Calculated properties

[HSE06+BSE] As1 K1 Sr1 (space group P4/nmm): 50th-percentile optical transition energy = 3.103 eV
[rev-vdW-DF2] Sr2MgI6 (space group C2/m): lowest optical phonon frequency at Γ (imaginary shown as negative) = 14.92 1/cm